Boltzmann equation in PET-MAD, on a structure that the potential relaxed and DFT didn't predicts that rhombohedral BaSr3Ga3Al3O12Te [R3] (temperature: 300) has an average lattice thermal conductivity at 300 K from the Boltzmann transport equation with a machine-learned potential of 0.81 W/m·K, a largest eigenvalue of the κ_l tensor at 300 K (MLIP + BTE) of 1.06 W/m·K, a lowest directional lattice thermal conductivity at 300 K from the Boltzmann transport equation with a machine-learning interatomic potential of 0.68 W/m·K, a κ_L,max/κ_L,min at 300 K (MLIP, BTE) of 1.55, an average isotopically pure lattice thermal conductivity at 300 K (BTE, machine-learning potential) of 0.81 W/m·K and an avg. phonon linewidth/frequency (300 K, BTE, ML potential) of 6.25 %.

r²SCAN+rVV10 predicts that the (0001) surface of KNaCu6S4 [R-3m] has an ionization energy of 3.2 eV.

r²SCAN predicts that anti-Ruddlesden–Popper Ca4Bi2O has a formation energy of -1.7 eV/atom.

r²SCAN gives Nd3In2Al3O12 [Ia-3d] an average volume per atom of 13 A^3/atom.

ensemble Monte Carlo (on r²SCAN's valleys corrected by HSE06) gives chalcopyrite magnesium silicon phosphide an electron drift velocity at 100 kV/cm and 600 K of 0.97 10⁷ cm/s.

r²SCAN+rVV10 predicts that K2MnV2O7 [C2/c] has a magnetization M of 0.0 μ_B/atom.

G0W0 from r²SCAN predicts that 1T-platinum(IV) sulfide (start: r²SCAN) has a smallest direct energy gap from single-shot GW with r²SCAN orbitals and eigenvalues of 1.26 eV and an offset of the smallest direct gap above the band gap in G0W0 starting from r2SCAN of 0.48 eV.

r²SCAN gives cubic Li8Ag4BiSb3 [P-43m] a ρ of 5.97 g/cm^3, a formation energy ΔE_cp relative to the most competing phases of 23 meV per atom and an energy of cohesion of 2.60 eV/atom.

GGA-PBEsol predicts that tetragonal Ti6ReN4 [I4/mmm] has a G of 138 GPa and an E-modulus of 350 GPa.

r²SCAN predicts that cubic Sc3MgN [Pm-3m] has a magnetization M of 0.0 μ_B/atom.

r²SCAN gives a (121)-oriented tetragonal PdPtS2 surface [P42/m] an ionization energy of 5.6 eV.

r²SCAN+U with independent particles and HSE06's gap, where absorption reaches 1 per μm gives monoclinic MnPdO4 [P2/c] (gap: HSE06, wavelength: 193, thickness: 500) (remark: by direct transitions alone, 0.18 eV above the indirect gap) a photon energy at which the absorption coefficient reaches 1 μm⁻¹ of 1.95 eV.